Computed values

PET-OMat-S (machine-learned potential) run on tetragonal Ag2ZnSiTe4 (I-4, #82) finished: formation energy per atom = -0.2 eV per atom
GGA-PBEsol run on tetragonal Ag2TeI4 (I4/m, #87) finished: lowest ω_opt(Γ) (< 0 if imaginary) = 34.38 1/cm, average ε∞ = 7.296, static refractive index n(0) averaged over directions = 2.701
r²SCAN+D3(BJ)-ATM run on Ba3SiO (Pnma), neutral Cu interstitial, 40-atom cell, from the pure elements (remark: doubtful: a label or description may not fit the structure that was computed) finished: formation energy E_f = 1.0 eV
HSE run on cubic IrSn2 (Fm-3m, #225), point defect In_Sn, 1 in every 16 substituted finished: energy of substitution = 0.1 eV
PBEsol+DMFT run on Heusler FeCo2Ge, point defect Ti_Fe, 1 in every 8 substituted finished: largest long-lived d-shell local moment in the paramagnetic state = 2.585 Bohr magnetons, highest instantaneous on-site magnetic moment of the d electrons = 2.769 Bohr magnetons
HSE run on rhombohedral NaYTl2Cl6 (R-3, #148) finished: theoretical bandgap energy = 5.3 eV
HSE run on triclinic Fe2SiGe7As3P5 (P1, #1) finished: strong-absorption onset (α = 10 μm⁻¹) = 2.473 eV, reflectance R at λ = 589 nm = 40.52 %, refractive index at a wavelength of 589 nm = 4.499, extinction coefficient at 589 nm = 0.117, refractive index at a wavelength of 193 nm = 2.019, extinction coefficient at 193 nm = 3.342
N12 run on orthorhombic Ta2RuCo5 (Cmmm, #65) finished: volume = 12 Å3/atom
GGA-PBEsol run on Mo2Co3Rh3 (Pm) finished: formation energy per atom = -0.2 eV per atom
SOGGA11 run on hexagonal Ti2Sn (P63/mmc, #194) (remark: doubtful: the average over energy may be far from the value at the Fermi level itself, and can even change the other way) finished: electronic DOS in a window of about ±0.4 eV centered on the Fermi energy = 0.931 states/eV per atom
HSE12s run on RbHS (P21/m), (010) surface, 15.1 Å film finished: theoretical bandgap energy = 3.9 eV
HSE run on tetragonal ZnAt2 (I-42d, #122), neutral point defect O_i, in the zinc-rich limit, using a cell of 30 atoms finished: formation energy E_f = 0.3 eV
r²SCAN run on monoclinic Co2Ag3Al3 (Cm, #8) (remark: doubtful) finished: volume = 14 Å3/atom
r²SCAN run on Cu2CdGeSe3Te (Cm), Bi substituting for Te, 1 in 4 finished: energy of substitution = 1.3 eV
r²SCAN+rVV10 run on Ti2TaAg3Al6 (I4mm) finished: electronic DOS in a window of about ±0.4 eV centered on the Fermi energy = 0.578 states/eV per atom
GGA-PBEsol run on orthorhombic BaMg2Au (Cmcm, #63), (001) slab, 8.4 Å thick film finished: work function φ = 3.2 eV
HISS run on rhombohedral Sc4IrCu2Al (R-3m, #166), (10-10) slab, 6.6 Å thick film finished: theoretical bandgap energy = 0.0 eV
HSE06+D3 run on SnZnS2 (Cm) (remark: doubtful: the k-points may have missed a band edge, or a crossing of bands) finished: theoretical bandgap energy = 2.4 eV
r²SCAN run on GaAl6As6Sb (R3m), neutral As vacancy (site 1 of 6), 42-atom cell, from the pure elements (remark: doubtful) finished: formation energy E_f = 3.6 eV
optB88-vdW run on monoclinic Cd5HgSe4Te2 (Cm, #8), point defect As_Te (next to 3 Cd and 1 Hg), 1 in every 6 substituted (remark: doubtful: it includes the strain energy of another functional's geometry) finished: energy of substitution = 1.2 eV
HSE run on trigonal Cr4VTe8 (P-3m1, #164), point defect Cd_Cr (8-fold site), 1 in every 8 substituted finished: electronic DOS in a window of about ±0.4 eV centered on the Fermi energy = 0.283 states/eV per atom, spin polarization around the Fermi energy = 30.54 %, total spin moment per cell = 24.01 Bohr magnetons, largest on-site spin moment = 3.498 Bohr magnetons
HSE run on orthorhombic In5Al2PAs6 (Imm2, #44), neutral point defect As_i, 28-atom supercell, elemental reference states (remark: doubtful: it includes the strain energy of another functional's geometry) finished: formation energy E_f = 3.1 eV
r²SCAN-L run on hexagonal Ta5CN4 (P-6m2, #187), neutral point defect V_Ta (site 1 of 3), 40-atom supercell, elemental reference states (remark: doubtful: it includes the strain energy of another functional's geometry) finished: formation energy E_f = 3.7 eV
GGA-PBEsol run on Cd2Zn2S3Te (R3m), (11-20) surface, 10.1 Å film finished: conduction band minimum below the vacuum level = 4.0 eV